Computed values

According to DFT-PBEsol, Ti4C2PSe [P-6m2, no. 187] has a V/N of 12.6 A^3/atom.
At the DFT-r2SCAN level, Al at the Zn position in ordered Mg0.5Zn0.5Se [Pmn2_1, no. 31] (6.25% Al) shows a length of lattice vector a of 4.124 angstrom, a b of 8.234 angstrom, a cell length c of 5.798 angstrom, a mean distance between the dopant and its 4 nearest neighbours of 2.439 angstrom and a per-atom volume change ΔV/V_0 of 0.572 %.
According to DFT-r2SCAN, the Zr2Ti3Ge4 (010) surface [P2_1/c, no. 14] (6.9 Å film) has a surface energy of 2.18 J m-2.
At the DFT-r2SCAN level, In2Si2O7 [Fd-3m, no. 227] shows a formation energy per atom of -2.43 eV per atom.
According to HSE12, the TbNi2B2C (100) surface [I4/mmm, no. 139] (5.2 Å film) (remark: doubtful: it includes the strain energy of another functional's geometry) has a surface energy of 2.31 J m-2.
According to r2SCAN+rVV10, W at the vanadium position in Ta2VMoC2 [P3m1, no. 156] (1 in 4) has a N(E) within ~0.4 eV of E_F of 0.400 states/eV per atom.
At the DFT-r2SCAN level, the TiMo4 (0001) surface [R-3m, no. 166] (9.1 Å film) shows a surface energy of 2.92 J m-2.
At the DFT-HSE06 level, ScInTiZnN [Pmmm] shows a N(E) within ~0.4 eV of E_F of 0.418 states/eV per atom.